Computed values

Calculations on InPt8Pd2 [#12] with r2SCAN yield an interband ε_2 at 3 eV of 11 and an interband ε_2 at 5 eV of 4.6.